compound & symmetry & case & method & remark & specific surface energy [J/m^2] \\
\hline
Co3 Ga4 & P4/mmm & (110) facet & DFT-r2SCAN & - & 1.5 \\
Al1 Nb3 & P4$_2$/n & (100) facet & DFT-r2SCAN & - & 2.1 \\
Ge1 Hf2 Ni9 & P4/mmm & (112) facet, nonmagnetic calculation & DFT-r2SCAN & - & 2.3 \\
In3 Na1 & Pnma & (102) facet & DFT-r2SCAN & - & 0.4 \\
As1 Li2 S4 Sc3 & R$\bar{3}$m & (0001) facet & DFT-r2SCAN & may be polar & 1.1 \\
HfNbMn4 & P63mc & (10-10) surface & DFT-PBEsol & - & 3.0 \\
SiB5C & Cm & (11-1) surface & DFT-r2SCAN & may be polar & 2.8 \\
V2Fe3RuBeSi & Pmm2 & (101) surface, no spin & DFT-r2SCAN & - & 3.6 \\
Bi2 Fe1 Mo1 O7 & Cc & (110) facet & r2SCAN+rVV10 & may be polar & 0.8 \\
Nb2Mn3Si & P63/mmc & (11-21) surface & DFT-r2SCAN & - & 2.3 \\
At6 Cd1 Fr2 Sr1 & P2$_1$/c & (010) facet & r2SCAN+rVV10 & - & 0.2 \\
Fe4Co3Ni & Im-3m & (211) surface & DFT-r2SCAN & - & 2.7 \\
V12Cu3Ga4AlN4 & P1 & (10-1) surface & DFT-r2SCAN & - & 2.5 \\
ErScO3 & Pnma & (100) surface & DFT-r2SCAN & - & 1.5 \\
F2 Hg1 & Cmce & (130) facet & DFT-r2SCAN & perhaps lowered by a distortion & 0.4 \\
LaCoSi2 & Cmcm & (001) surface & DFT-r2SCAN & - & 1.3 \\
As2 Ba1 Hg2 O8 & P$\bar{1}$ & (001) facet & DFT-r2SCAN & - & 0.3 \\
beta-TeO$_3$ & - & (21$\bar{3}$1) facet & DFT-r2SCAN & - & 1.3 \\
Na1 S2 V1 & I$\bar{4}$2d & (102) facet & DFT-r2SCAN & - & 0.5 \\
Mn7 Nb4 Zr2 & R$\bar{3}$m & (01$\bar{1}$5) facet, nonmagnetic calculation & DFT-PBEsol & - & 3.0 \\
Ba1 Cu2 O5 Y1 & P4/mmm & (001) facet & DFT-r2SCAN & - & 0.8 \\
GaSe & I-4 & (310) surface & r2SCAN+rVV10 & - & 0.5 \\
AsCl5 & P4/nmm & (211) surface & r2SCAN+rVV10 & perhaps lowered by a distortion & 0.2 \\
As2 Au2 La1 Na1 & Pnnm & (001) facet & r2SCAN+rVV10 & - & 0.9 \\
Si3 W5 & I4/mcm & (321) facet & DFT-r2SCAN & - & 2.6 \\
FeNi3Ge4 & R3 & (01-12) surface & DFT-r2SCAN & - & 0.8 \\
Cs15Au16 & Pmm2 & (110) surface & DFT-r2SCAN & - & 0.2 \\
ScAu2In & Fm-3m & (110) surface & DFT-r2SCAN & - & 1.1 \\
Ca1 Pd1 Sn1 & Pnma & (101) facet & DFT-r2SCAN & - & 0.8 \\
Fe2TiGa & Fm-3m & (210) surface & DFT-r2SCAN & perhaps lowered by a distortion & 1.9 \\
Al1 B1 Ni1 O4 & Pnma & (111) facet & DFT-r2SCAN & - & 1.7 \\
Cu2 Mn1 & Cmme & (100) facet & DFT-r2SCAN & - & 1.7 \\